Computed values

Task: estimate the r²SCAN+rVV10 result for MnSc2HfSe6 [P2/c].
Answer: enthalpy of formation -1.62 eV atom⁻¹

Q: What does r²SCAN+rVV10 give for hexagonal beryllium nitride?
A: The D_calc is 2.71 g/cm^3 and the cohesive energy of the solid is 5.48 eV atom⁻¹.
In the lab, it shows a density of 2.71 g/cm³ (β, hexagonal, theoretical (X-ray) density).

Task: estimate the G0W0 with spin-orbit coupling result for orthorhombic Cs2PtAs2 [Cmcm, No. 63].
Answer: calculated band gap E_g 1.57 eV

Task: estimate the r²SCAN+U result for monoclinic Mn2MoO6 [Cm, No. 8].
Answer: calculated band gap E_g 0.77 eV